Simulation summary

Bi2FeAlO6 [R3] (+3% biaxial strain in the (0001) plane) was studied in DFT (PBEsol) (remark: not the ground state; doubtful: two programs disagree under PBEsol), where its directionally averaged hole effective mass (harmonic mean) equals 4.413 m_0 and its strain energy per atom equals 20.91 meV/atom.